formula; theory; remark; result
Cl atom transfer from adsorbed Si2Cl6 to the Si-terminated TaSi2(10-12) surface, leaving SiCl2SiCl3*; rev-vdW-DF2; -; "d(Si–Cl) at the transition state for the bond being cleaved 2.20 angstrom; magnitude of the imaginary vibrational wavenumber at the saddle point, slab kept rigid 39 cm^-1; net Bader charge on the adsorbate in the activated complex -0.34 e; ZPE correction to the forward barrier -0.02 eV"
the reaction SiCl2N(CH3)2* → SiClN(CH3)2* + Cl* on Ru/Si-terminated CsCl-type RuSi(110); rev-vdW-DF2; -; "d(Si–Cl) at the transition state for the bond being cleaved 3.85 angstrom; magnitude of the imaginary vibrational wavenumber at the saddle point, slab kept rigid 19 cm^-1; net Bader charge on the adsorbate in the activated complex -0.15 e; ZPE correction to the forward barrier -0.04 eV"
step c-[C(CH3)(SiCl3)CHCHCHCH](ad) → c-[C(CH3)(SiCl2)CHCHCHCH](ad) + Cl(ad) on the Si-terminated (011) facet of PtSi (b < a < c); rev-vdW-DF2; -; "d(Si–Cl) at the transition state for the bond being cleaved 2.85 angstrom; magnitude of the imaginary vibrational wavenumber at the saddle point, slab kept rigid 105 cm^-1; net Bader charge on the adsorbate in the activated complex -1.55 e; ZPE correction to the forward barrier -0.05 eV"
SiCl* → Cl* + Si* on Ni/Si-terminated NiSi(111); rev-vdW-DF2; -; "d(Si–Cl) at the transition state for the bond being cleaved 2.78 angstrom; magnitude of the imaginary vibrational wavenumber at the saddle point, slab kept rigid 32 cm^-1; net Bader charge on the adsorbate in the activated complex -0.65 e; ZPE correction to the forward barrier -0.01 eV"
surface reaction SiCl2CH2CHCH2_ads → SiClCH2CHCH2_ads + Cl_ads on CoSi(100), Co/Si termination; rev-vdW-DF2; -; "d(Si–Cl) at the transition state for the bond being cleaved 2.74 angstrom; magnitude of the imaginary vibrational wavenumber at the saddle point, slab kept rigid 91 cm^-1; net Bader charge on the adsorbate in the activated complex -0.37 e; ZPE correction to the forward barrier -0.01 eV"
SiClCH2CHCH2* → SiCH2CHCH2* + Cl* step on the Si-terminated IrSi(011) slab (axes b < a < c); rev-vdW-DF2; the saddle has no imaginary mode on a rigid slab; "d(Si–Cl) at the transition state for the bond being cleaved 2.52 angstrom; net Bader charge on the adsorbate in the activated complex -0.27 e; ZPE correction to the forward barrier -0.01 eV"
Cl atom transfer from adsorbed SiHCl3 to the Si-terminated CoSi2(111) surface, leaving SiHCl2*; rev-vdW-DF2; -; "d(Si–Cl) at the transition state for the bond being cleaved 2.24 angstrom; magnitude of the imaginary vibrational wavenumber at the saddle point, slab kept rigid 156 cm^-1; net Bader charge on the adsorbate in the activated complex -0.20 e; ZPE correction to the forward barrier -0.02 eV"
decomposition SiCl3F* → SiCl2F* + Cl* over Ni-terminated δ-Ni2Si(100), indexed with b < a < c; rev-vdW-DF2; -; "d(Si–Cl) at the transition state for the bond being cleaved 2.12 angstrom; magnitude of the imaginary vibrational wavenumber at the saddle point, slab kept rigid 87 cm^-1; net Bader charge on the adsorbate in the activated complex -0.18 e; ZPE correction to the forward barrier -0.02 eV"
Cl atom transfer from adsorbed SiCl2CH2CHCH2 to the Si-terminated NiSi2(111) surface, leaving SiClCH2CHCH2*; rev-vdW-DF2; -; "d(Si–Cl) at the transition state for the bond being cleaved 2.43 angstrom; magnitude of the imaginary vibrational wavenumber at the saddle point, slab kept rigid 54 cm^-1; net Bader charge on the adsorbate in the activated complex -1.48 e; ZPE correction to the forward barrier -0.03 eV"
surface reaction SiCl(ads) → Cl(ads) + Si(ads) on Rh(111); rev-vdW-DF2; -; "d(Si–Cl) at the transition state for the bond being cleaved 2.60 angstrom; magnitude of the imaginary vibrational wavenumber at the saddle point, slab kept rigid 104 cm^-1; net Bader charge on the adsorbate in the activated complex 0.42 e; ZPE correction to the forward barrier -0.02 eV"
surface reaction SiH2Cl(a) → SiH2(a) + Cl(a) on the Si termination of HfSi(210) (unit cell axes b < c < a); rev-vdW-DF2; -; "d(Si–Cl) at the transition state for the bond being cleaved 2.64 angstrom; magnitude of the imaginary vibrational wavenumber at the saddle point, slab kept rigid 108 cm^-1; net Bader charge on the adsorbate in the activated complex -0.82 e; ZPE correction to the forward barrier -0.02 eV"
the reaction SiClCH2CHCH2* → SiCH2CHCH2* + Cl* on Si-terminated MnP-type RhSi(011) (axes b < a < c); rev-vdW-DF2; -; "d(Si–Cl) at the transition state for the bond being cleaved 3.37 angstrom; magnitude of the imaginary vibrational wavenumber at the saddle point, slab kept rigid 96 cm^-1; net Bader charge on the adsorbate in the activated complex -0.35 e; ZPE correction to the forward barrier -0.02 eV"
reaction SiCl* → Cl* + Si* on Si/Ti-terminated Ti5Si3(0001); rev-vdW-DF2; "the program warned about an electronic state; the barrier may be too low, as DFT didn't follow the whole path"; "d(Si–Cl) at the transition state for the bond being cleaved 2.59 angstrom; magnitude of the imaginary vibrational wavenumber at the saddle point, slab kept rigid 56 cm^-1; ZPE correction to the forward barrier -0.01 eV"
the reaction SiCl(CH3)3* → Si(CH3)3* + Cl* on Mo(110); rev-vdW-DF2; -; "d(Si–Cl) at the transition state for the bond being cleaved 2.46 angstrom; magnitude of the imaginary vibrational wavenumber at the saddle point, slab kept rigid 133 cm^-1; net Bader charge on the adsorbate in the activated complex -0.24 e; ZPE correction to the forward barrier -0.01 eV"
dissociation of SiClOH* into SiOH* and Cl* on Si-terminated hexagonal MoSi2(10-11); rev-vdW-DF2; -; "d(Si–Cl) at the transition state for the bond being cleaved 2.29 angstrom; magnitude of the imaginary vibrational wavenumber at the saddle point, slab kept rigid 102 cm^-1; net Bader charge on the adsorbate in the activated complex -0.31 e; ZPE correction to the forward barrier -0.04 eV"